First-principles data

## w-AlN with a 180° domain wall on (31-40), array of kinks spaced 3.5 cells apart on an IDB*, wall moves as the kinks move, +2% equibiaxial strain in the (0001) plane
r2SCAN+rVV10 results
d_mean(Al) inside a domain: 1.908 Å
average aluminum bond length at the domain wall: 1.904 Å
⟨d(Al)⟩, saddle point of wall motion: 1.909 Å

## w-AlP with a 180° domain wall on (10-10), IDB* in the zigzag configuration
r2SCAN+rVV10 results
d_mean(Al) inside a domain: 2.369 Å
average aluminum bond length at the domain wall: 2.362 Å
⟨d(Al)⟩, saddle point of wall motion: 2.346 Å

## w-Al0.750Ga0.250N with a 180° domain wall on (10-10), IDB*-type inversion domain wall (zigzag), one random occupation of a 216-site cell
r2SCAN+rVV10 results
d_mean(Al) inside a domain: 1.890 Å
d_mean(Ga) inside a domain: 1.942 Å
average aluminum bond length at the domain wall: 1.884 Å
average gallium bond length at the domain wall: 1.938 Å

## the 180° domain wall on (10-10) in wurtzite Al0.917Mg0.056Ta0.028N, the zigzag inversion boundary IDB*, one random arrangement of 216 sites
r2SCAN+rVV10 results
d_mean(Al) inside a domain: 1.894 Å
d_mean(Mg) inside a domain: 2.033 Å
d_mean(Ta) inside a domain: 1.941 Å
average aluminum bond length at the domain wall: 1.888 Å
average magnesium bond length at the domain wall: 2.033 Å
average tantalum bond length at the domain wall: 1.944 Å

## perovskite (SrTiO3)_4 containing 1 Sr-site La and 1 Ti-site Al, lowest-energy configuration found, (110) film coherently strained to SrRuO3, space group P1
r2SCAN+rVV10 results
remark: not checked against measurements; for one orientation of the dopants; its symmetry isn't settled
mean bond distance around Al: 1.927 Å
shortest Al bond length: 1.914 Å
Al-site ECoN: 6
greatest distance of any Al atom from its ideal site: 0.00 Å
greatest distance of any O atom from its ideal site: 0.31 Å

## w-Al0.667Mg0.167Si0.167N with a 180° domain wall on (10-10), IDB*-type inversion domain wall (zigzag), one random occupation of a 216-site cell
r2SCAN+rVV10 results
d_mean(Al) inside a domain: 1.895 Å
d_mean(Mg) inside a domain: 2.029 Å
d_mean(Si) inside a domain: 1.782 Å
average aluminum bond length at the domain wall: 1.888 Å
average magnesium bond length at the domain wall: 2.030 Å
average silicon bond length at the domain wall: 1.771 Å

## rutile TiO2 with 2 Al for Ti and 1 O vacancy in 8 formula units, lowest arrangement found, (101) film clamped to the lattice of MoO2, space group P1
r2SCAN+rVV10 results
remark: not checked against measurements
mean bond distance around Al: 1.897 Å
shortest Al bond length: 1.775 Å
Al-site ECoN: 5.2
greatest distance of any Al atom from its ideal site: 0.29 Å
mean bond distance around Ti: 1.928 Å
shortest Ti bond length: 1.734 Å

## Al/F co-substituted rutile TiO2 (1 Ti-site Al and 1 O-site F per 8 f.u.), epitaxial (001) film at a biaxial strain of +2%, most stable of the arrangements tested, Cm phase
r2SCAN+rVV10 results
remark: not checked against measurements
mean bond distance around Al: 1.908 Å
shortest Al bond length: 1.875 Å
Al-site ECoN: 5.9
greatest distance of any Al atom from its ideal site: 0.02 Å
mean bond distance around Ti: 1.946 Å
shortest Ti bond length: 1.784 Å

## rutile TiO2 with 2 Ti replaced by Al and 1 oxygen vacancy in a supercell of 16 formula units, lowest-energy configuration found, (101) film coherently strained to RuO2, space group P1
r2SCAN+rVV10 results
remark: not checked against measurements; the rutile cell can't hold a distortion that may lower it; for one orientation of the dopants
mean bond distance around Al: 1.895 Å
shortest Al bond length: 1.862 Å
Al-site ECoN: 6
greatest distance of any Al atom from its ideal site: 0.07 Å
mean bond distance around Ti: 1.931 Å
shortest Ti bond length: 1.755 Å

## rutile TiO2 with 2 Ti replaced by Al and 1 oxygen vacancy in a supercell of 8 formula units, most stable configuration found, (110)-oriented film coherently strained on IrO2, Cm symmetry
r2SCAN+rVV10 results
remark: not checked against measurements
mean bond distance around Al: 1.893 Å
shortest Al bond length: 1.814 Å
Al-site ECoN: 5.4
greatest distance of any Al atom from its ideal site: 0.34 Å
mean bond distance around Ti: 1.922 Å
shortest Ti bond length: 1.785 Å

## perovskite (CaTiO3)_8 containing 1 Ca-site La and 1 Ti-site Al, one special quasirandom structure, stress-free, space group P1
r2SCAN+rVV10 results
remark: not checked against measurements
mean bond distance around Al: 1.918 Å
shortest Al bond length: 1.902 Å
Al-site ECoN: 6
greatest distance of any Al atom from its ideal site: 0.01 Å
greatest distance of any O atom from its ideal site: 0.48 Å

## rutile TiO2 with 1 Al for Ti and 1 interstitial H in 8 formula units, lowest arrangement found, (110) film clamped to the lattice of RuO2, space group P1
r2SCAN+rVV10 results
remark: not checked against measurements
mean bond distance around Al: 1.928 Å
shortest Al bond length: 1.881 Å
Al-site ECoN: 5.9
greatest distance of any Al atom from its ideal site: 0.02 Å
mean bond distance around Ti: 1.943 Å
shortest Ti bond length: 1.815 Å